Computed values

cubic scandia, (V_O–N_O) defect complex, charge state +1, C1 symmetry by PBEsol at r²SCAN's lattice => length of the shortest N–Sc bond at the defect center 2.000 Å
MgO in Fm-3m, N on O's site next to Sc on Mg's site, charge 0, C4v symmetry by PBEsol at r²SCAN's lattice => d(N–Sc) at the defect 1.996 Å